glassy Si-Al-Y-O-N (cation ratio Si:Al:Y = 51:31:18, N/(N+O) = 0.37) by a learned potential → volumetric mass density 3.345 g cm⁻³, atomic density (N) 81.54 atoms/nm³, average cation CN 4.557
glassy ZrSiTaOx (Zr:Si:Ta = 70:20:10) by r2SCAN with HSE06's shift (remark: a learned potential made the glass) → computed Tauc gap 5.10 eV, n(633 nm) 2.060
amorphous As31Ga17Te29Se23 by r2SCAN with HSE06's shift (remark: a learned potential made the glass) → n(1550 nm) 3.455
glassy silica by DFT-r2SCAN (remark: a learned potential made the glass) → static relative permittivity εr 3.71
glassy Si-Zr-O-N (cation ratio Si:Zr = 95:5, N/(N+O) = 0.25) by DFT-r2SCAN (remark: a learned potential made the glass) → static relative permittivity εr 5.23
glassy HfSrOx (Hf:Sr = 55:45) by DFT-r2SCAN (remark: a learned potential made the glass) → static relative permittivity εr 14.8
glassy Si-Zr-O-N (cation ratio Si:Zr = 75:25, N/(N+O) = 0.62) by r2SCAN+rVV10 (remark: a learned potential made the glass) → volumetric mass density 3.619 g cm⁻³, modulus of elasticity 169 GPa, mean coordination of the cations 4.45, mean bond distance 1.851 Å, formation energy E_f -1.89 eV/atom
amorphous Ni60Co21B19 by DFT-r2SCAN (remark: a learned potential made the glass) → volumetric mass density 8.423 g cm⁻³, average CN 11.9, mean bond distance 2.388 Å, formation energy E_f -0.00441 eV/atom
glassy germanium titanium tellurium oxide (Ge/(Ge+Ti+Te) = 0.28, Ti/(Ge+Ti+Te) = 0.22) by DFT-r2SCAN (remark: a learned potential made the glass) → static relative permittivity εr 16.2
glassy In–Ge–Se (19 at.% In, 38 at.% Ge and 43 at.% Se) by DFT-r2SCAN (remark: a learned potential made the glass) → static relative permittivity εr 23.8
glassy Ge–Te–Se (13 at.% Ge, 60 at.% Te and 27 at.% Se) by r2SCAN+rVV10 (remark: a learned potential made the glass) → volumetric mass density 5.173 g cm⁻³, modulus of elasticity 17.5 GPa, average CN 2.35, mean bond distance 2.618 Å, formation energy E_f 0.00906 eV/atom
glassy AlCaSiBOx (Al:Ca:Si:B = 43:25:25:7) by r2SCAN with HSE06's shift (remark: a learned potential made the glass) → computed Tauc gap 6.09 eV, n(633 nm) 1.617
glassy AlSiOx (Al:Si = 74:26) by DFT-r2SCAN (remark: a learned potential made the glass) → energy of formation -3.051 eV/atom
glassy C:H (29 at.% H, mass density 2.335 g cm⁻³) by r2SCAN+rVV10 (remark: a learned potential made the glass) → modulus of elasticity 289 GPa, average CN 3.41, mean bond distance 1.481 Å, formation energy E_f 0.303 eV/atom, hydrostatic pressure P 13 GPa
amorphous Hf39Zr36La25 oxynitride with 40% N by DFT-r2SCAN (remark: a learned potential made the glass) → static relative permittivity εr 25.2
glassy SiCaAlOx (Si:Ca:Al = 38:34:28) by r2SCAN+rVV10 (remark: a learned potential made the glass) → volumetric mass density 2.885 g cm⁻³, modulus of elasticity 90.5 GPa, mean coordination of the cations 4.90, mean bond distance 2.014 Å, formation energy E_f -3.21 eV/atom